Calculated properties

With transition-state theory on rev-vdW-DF2//r2SCAN+rVV10 (no better than guessing on published processes), we obtain for the initial uptake of bis(ethylcyclopentadienyl)ruthenium after the inhibitor (dimethylamino)trimethylsilane (100 Pa; a layer with a one-molecule gap in each cell wherever it stays) on bare Ru(0001) versus hydroxylated monoclinic ZrO2(-111), with 4.5 bridging OH per nm² (10 Pa precursor partial pressure) (remark: this method missed its lab check on sticking probabilities; first steps on ideal surfaces, not a film's selectivity; this approach missed its lab check on selectivity; uptake on Ru(0001) may be too high) a base-10 logarithm of the uptake rate on Ru(0001) relative to ZrO2 at 150 °C of 33.0.